[DFT (PBEsol)] Au1 Ca3 Pd2 (P4/mmm), (110) slab, 7.4 Å slab: DOS within ~0.2 eV of EF = 0.315 states/eV per atom
[r2SCAN meta-GGA] Ag2InSe2S (Cc), (010) surface, 12.5 Å film: DOS within ~0.2 eV of EF = 0.648 states/eV per atom
[r2SCAN meta-GGA] Ag1 Cu1 Sr1, (11-20) film, t ≈ 11 Å, outermost Ag atoms replaced with Cd (remark: doubtful): DOS within ~0.2 eV of EF = 0.434 states/eV per atom
[r2SCAN meta-GGA] Mn3 Ta1 V2 (P4/mmm), (110) slab, 8.2 Å slab (remark: doubtful): DOS within ~0.2 eV of EF = 0.645 states/eV per atom, spin polarisation near the Fermi level = -22.18 %, highest spin magnetic moment among all atomic sites = 3.252 Bohr magnetons
[HSE06 hybrid DFT] Al6 Ni1 (R-3), (10-10) slab, 10.5 Å slab: DOS within ~0.2 eV of EF = 0.320 states/eV per atom
[vdW-DF3-opt1] V2CuGa (P21/m): DOS within ~0.2 eV of EF = 0.636 states/eV per atom
[HISS] Mn1 Ta2 W1 (Fm-3m), (110) slab, 4.4 Å slab: DOS within ~0.2 eV of EF = 0.740 states/eV per atom
[r2SCAN+rVV10] TaPt3Ni (C2/c), (001) surface, 8.9 Å film: DOS within ~0.2 eV of EF = 0.966 states/eV per atom
[HSE06 hybrid DFT] Au2 Ge1 Sb1 (R-3m), (11-20) slab, 4.0 Å slab: DOS within ~0.2 eV of EF = 0.348 states/eV per atom
[rev-vdW-DF2] Pd3 W1 (Pmmn), (100) slab, 6.8 Å slab: DOS within ~0.2 eV of EF = 0.910 states/eV per atom
[HISS] Sn4SbP2 (R-3m), (11-20) surface, 10.2 Å film: DOS within ~0.2 eV of EF = 0.243 states/eV per atom
[r2SCAN meta-GGA] Au3 Sb2 Sn2 (C2/m), (110) slab, 4.0 Å slab (remark: doubtful): DOS within ~0.2 eV of EF = 0.451 states/eV per atom
[HSE06 hybrid DFT] Mg1 N1 Sc2 (P63/mmc), (10-10) slab, 5.5 Å slab (remark: doubtful): DOS within ~0.2 eV of EF = 0.538 states/eV per atom
[r2SCAN meta-GGA] CaLaRh4In2 (P-6m2), (11-20) surface, 4.5 Å film: DOS within ~0.2 eV of EF = 0.756 states/eV per atom
[DFT (PBEsol)] Co3 Cu1 Ru1 (R3m), (11-20) slab, 3.8 Å slab: DOS within ~0.2 eV of EF = 1.199 states/eV per atom, spin polarisation near the Fermi level = -47.25 %, highest spin magnetic moment among all atomic sites = 1.906 Bohr magnetons
[r2SCAN+rVV10] Co2 Pt1 Rh1 (I-4m2), (100) slab, 3.7 Å slab: DOS within ~0.2 eV of EF = 0.710 states/eV per atom, spin polarisation near the Fermi level = -49.53 %, highest spin magnetic moment among all atomic sites = 2.217 Bohr magnetons
[r2SCAN+rVV10] Ti4FeNi (Cmmm), (010) surface, 14.3 Å film (remark: doubtful): DOS within ~0.2 eV of EF = 0.866 states/eV per atom, spin polarisation near the Fermi level = 10.74 %, highest spin magnetic moment among all atomic sites = 1.592 Bohr magnetons
[rVV10] Ni1 Sc3 Zn2 (Cmmm), (010) slab, 20.6 Å slab: DOS within ~0.2 eV of EF = 0.855 states/eV per atom
[vdW-DF-C09] CrCoP (Pnma), (001) surface, 13.1 Å film: DOS within ~0.2 eV of EF = 0.974 states/eV per atom, spin polarisation near the Fermi level = 14.19 %, highest spin magnetic moment among all atomic sites = 2.800 Bohr magnetons
[r2SCAN meta-GGA] Nb6 Ta2 Ti1 (C2/m): DOS within ~0.2 eV of EF = 1.383 states/eV per atom
[DFT (PBEsol)] Ge2 Nd1 Ru2 (I4/mmm), (100) slab, 6.3 Å slab: DOS within ~0.2 eV of EF = 0.720 states/eV per atom
[r2SCAN meta-GGA] Cr1 Zn1 Zr2 (P4/mmm), (110) slab, 6.9 Å slab (remark: doubtful): DOS within ~0.2 eV of EF = 0.777 states/eV per atom
[SOGGA] Co1 Ga3 Ge2 La3 (P-62m): DOS within ~0.2 eV of EF = 0.474 states/eV per atom, spin polarisation near the Fermi level = 6.34 %, highest spin magnetic moment among all atomic sites = 0.276 Bohr magnetons
[DFT (PBEsol)] Ba3 Ge4 (Immm), (010) slab, 5.0 Å slab: DOS within ~0.2 eV of EF = 0.901 states/eV per atom
[r2SCAN meta-GGA] Pt3 Yb1 (Pm-3m), (111) slab, 7.0 Å slab (remark: doubtful): DOS within ~0.2 eV of EF = 4.151 states/eV per atom
[HSE06 hybrid DFT] Hf2TiIrO8 (Cmm2), (100) surface, 10.0 Å film: DOS within ~0.2 eV of EF = 0.082 states/eV per atom, spin polarisation near the Fermi level = -100 %, highest spin magnetic moment among all atomic sites = 0.943 Bohr magnetons
[SG4] Ag1 In3 La3 Rh2 (P-62m): DOS within ~0.2 eV of EF = 0.720 states/eV per atom
[r2SCAN meta-GGA] Al2 C2 La1 (P-3m1), (10-11) slab, 8.2 Å slab: DOS within ~0.2 eV of EF = 0.258 states/eV per atom
[HISS] ordered Hf0.5Zr0.5Ag, (110) film, t ≈ 7 Å, outermost Zr atoms replaced with Nb: DOS within ~0.2 eV of EF = 0.472 states/eV per atom
[DFT (PBEsol)] Sc1 Zn2 Zr1 (Cmcm), (010) slab, 14.0 Å slab: DOS within ~0.2 eV of EF = 0.913 states/eV per atom
[DFT (PBEsol)] Pd1 Rh2 Sn1 (I4/mmm), (100) slab, 6.1 Å slab: DOS within ~0.2 eV of EF = 1.332 states/eV per atom
[DFT-LDA] MgNi2In4 (R-3m): DOS within ~0.2 eV of EF = 0.466 states/eV per atom